Calculated properties

compound, symmetry, system, method, remark, surface energy [J/m²]
Y2O2(O2), "C2/m, monoclinic", (11-1) slab, DFT-PBEsol, -, 0.92
Fe3NiN, Pm-3m, (111) surface, DFT-r2SCAN, -, 1.99
wurtzite-stannite Cu2MnSiSe4 (120) surface, -, -, DFT-r2SCAN, -, 0.25
monoclinic iron monogermanide (20-1) surface, -, -, DFT-r2SCAN, -, 1.16
CsLiSO3·2H2O (100) surface, "Cm, monoclinic", -, r²SCAN+rVV10, -, 0.37
cubic SrMn7O12 (211) surface, -, -, DFT-r2SCAN, -, 1.33
alacranite (As8S9), -, (110) slab, r²SCAN+rVV10, -, 0.15
hexagonal copper(II) sulphide (21-30) surface, -, -, DFT-r2SCAN, -, 0.52
HfVO4 (11-1) surface, "P2/c, monoclinic", -, DFT-r2SCAN, -, 1.06
BiSb, R3m, (0001) surface, r²SCAN+rVV10, -, 0.37
Y4Zr3O12 (20-1) surface, "P-1, triclinic", -, DFT-r2SCAN, -, 1.19
DyV2Ga4 (101) surface, "I4/mmm, tetragonal", -, DFT-r2SCAN, -, 1.38
MnPd5Zn2 (116) surface, "I4/mmm, tetragonal", -, DFT-r2SCAN, -, 1.59
BaGdSb (001) surface, "I4/mmm, tetragonal", -, DFT-r2SCAN, -, 0.27
Tl2S3 (dithallium trisulfide), "Cmc2_1, orthorhombic", (130) slab, r²SCAN+rVV10, -, 0.33
Cd3MnS4 (331) surface, "P-43m, cubic", -, DFT-r2SCAN, may be polar, 0.63
SiSe (silicon monoselenide), "Fm-3m, cubic", (100) slab, r²SCAN+rVV10, -, 0.33
Ca2AuSi2, C2/m, (31-2) surface, DFT-r2SCAN, -, 0.91
Al2BiP (110) surface, "I-42d, tetragonal", -, r²SCAN+rVV10, -, 0.79
gamma′-trinickel aluminide (110) surface, -, -, DFT-r2SCAN, -, 2.46
CuSbTe, Pbcn, (100) surface, DFT-r2SCAN, -, 0.31
GaAl2As3 (101) surface, "Cc, monoclinic", -, DFT-r2SCAN, -, 0.82
cubic trivanadium silicide (211) surface, -, -, DFT-r2SCAN, -, 2.49
Bi3ScO6 (11-20) surface, "R-3, rhombohedral", -, DFT-r2SCAN, -, 0.28